Computed values

Crystal & Symmetry & System & Method & Remark & Result \\
\hline
monoclinic TiHf$_2$NbC$_4$ & P2/m, no. 10 & v$_{\mathrm{Hf}}^{0}$ (site 2 of 2), 32-atom cell & r2SCAN+SOC & - & density of states within about 0.4 eV of the Fermi level 0.230 states/eV per atom \\
monoclinic AgCu$_4$Zn$_8$ & C2/m, no. 12 & - & BEEF-vdW & - & density of states within about 0.4 eV of the Fermi level 0.207 states/eV per atom \\
ScNi6P4 & P-6m2 & neutral Ni vacancy (11-fold site), 33-atom cell & mTASK & - & density of states within about 0.4 eV of the Fermi level 0.448 states/eV per atom \\
rhombohedral AgZn$_2$Ga & R3m, no. 160 & - & r2SCAN+D4 & - & density of states within about 0.4 eV of the Fermi level 0.265 states/eV per atom \\
tetragonal FePd$_6$In & P4/mmm, no. 123 & Cd$_{\mathrm{In}}$, 1 in 4 & DFT (r2SCAN) & - & density of states within about 0.4 eV of the Fermi level 0.672 states/eV per atom; spin polarisation near the Fermi level -17.73 %; net spin moment of the cell 18.36 μB; largest spin moment on one atom 3.588 μB \\
monoclinic Ba$_2$AgB$_2$O$_6$ & C2/m, no. 12 & Ge$_{\mathrm{B}}$, 1 in 6 & HISS & doubtful: the average over energy may be far from the value at the Fermi level itself, and can even change the other way & density of states within about 0.4 eV of the Fermi level 0.097 states/eV per atom \\
tetragonal AgCu$_2$SbSe$_4$ & I$\bar{4}$2m, no. 121 & - & hybrid DFT (HSE06) & - & density of states within about 0.4 eV of the Fermi level 0.051 states/eV per atom \\
orthorhombic Zr$_2$CoNiSb$_2$ & Fdd2, no. 43 & Rh$_{\mathrm{Co}}$, 1 in 4 & DFT (PBEsol) & - & density of states within about 0.4 eV of the Fermi level 0.478 states/eV per atom \\